Within r²SCAN+rVV10, Pr4Bi3 in I-43d (remark: 4f moments left out) is found to have a log moment slope with log volume of 4.51 and a hydrostatic bulk modulus of 55.1 GPa.
Tl3(CO3)F in P63/m was studied in r²SCAN, where its electron density of states mass equals 1.4 m_e, its effective density of conduction states at 300 K equals 3.9e+19 per cm³, its distance to the next conduction band equals 0.36 eV, its hole mass equals 4.1 m_e, its hole density of states mass equals 10 m_e and its effective density of valence states at 300 K equals 8e+20 per cm³.